DFT results

crystal, case, functional, remark, Co impurity moment [μB]
Co substituting for Ni at the Σ9 (221)[1-10] symmetric tilt grain boundary in CsCl-type NiAl, 1.35 solute atoms per nm², DFT (PBEsol), a lower structure may exist; the solute's site lies off the boundary plane; the functionals differ on the solute's moment, 0.00